Calculated properties

CaTiSb2 in R3m by vdW-DF2 => density of electronic states g(E) within roughly 0.4 eV on either side of the Fermi level 0.556 states/eV per atom
MgCd₂Sn₂Se₅ in No. 8, neutral Se vacancy (next to 3 Cd and 3 Mg), 30-atom cell by HSE => density of electronic states g(E) within roughly 0.4 eV on either side of the Fermi level 0.018 states/eV per atom
Ti9NbZn2 in P4/mmm, neutral Ti vacancy (site 1 of 4), 24-atom cell by MVS (remark: doubtful: the average over energy may be far from the value at the Fermi level itself, and can even change the other way) => density of electronic states g(E) within roughly 0.4 eV on either side of the Fermi level 1.173 states/eV per atom
PuRu₂Si₂ in No. 139, substitutional La on the Pu site, 1 in 5 by GGA-PBEsol => density of electronic states g(E) within roughly 0.4 eV on either side of the Fermi level 1.524 states/eV per atom, spin polarization around the Fermi energy 65.62 %, net spin magnetic moment per cell 20.53 μ_B, highest spin magnetic moment among all atomic sites 4.851 μ_B
Mg2CeSi2 in P4/mmm by HISS => density of electronic states g(E) within roughly 0.4 eV on either side of the Fermi level 0.263 states/eV per atom, spin polarization around the Fermi energy -2.08 %, highest spin magnetic moment among all atomic sites 0.979 μ_B
YGa₃ in No. 221 by r²SCAN (remark: doubtful) => density of electronic states g(E) within roughly 0.4 eV on either side of the Fermi level 0.330 states/eV per atom
CaCu5-type YFe₅ in No. 191, substitutional Lu on the Y site, 1 in 6 by r²SCAN => density of electronic states g(E) within roughly 0.4 eV on either side of the Fermi level 0.749 states/eV per atom, spin polarization around the Fermi energy -60.99 %, net spin magnetic moment per cell 72.86 μ_B, highest spin magnetic moment among all atomic sites 2.815 μ_B
Sn2Ge3C in P3m1 by GGA-PBEsol => density of electronic states g(E) within roughly 0.4 eV on either side of the Fermi level 0.159 states/eV per atom